Simulation summary

Compound & Case & Theory & Remark & C_Q(¹¹⁵In) [MHz] \\
\hline
InGaZnO4 in a low-density amorphous state at 5.53 g/cm³ & In atom (bonded to 6 O at 2.09 to 2.47 Å), defect-free, quenched sample 2 & HSE06 on r2SCAN geometries & such values missed their lab check, which had only other elements; a learned potential made the glass & 243 \\